DFT results

rearranged form of bare monoclinic HfO2(001), then modified (O replaced by 2 F: 0.9 per nm²), recoil ejection of F from the surface, kick along the outward normal to the F atom, which has 2 F-Hf bonds to the surface and is outermost, 1.06 nm² cell at 0 K by r2SCAN molecular dynamics (remark: not checked against measurements; the fragment may still share charge with the slab where its flight was stopped) => outward E_kin of F after escape (estimate for 8.717 eV recoil) 0.40 eV
Si(111) with an on-top Cl monolayer (one per top Si) in which F replaces Cl at an areal density of 2.6 nm⁻², recoil ejection of F from the surface, F coordinated to 1 Si of the surface, topmost atom 0.45 Å higher, F kicked straight out along the normal, lateral cell area 1.15 nm², 0 K by r2SCAN molecular dynamics (remark: not checked against measurements) => outward E_kin of F after escape (estimate for 6.708 eV recoil) 0.13 eV, outward E_kin of F after escape (estimate for 8.326 eV recoil) 2.06 eV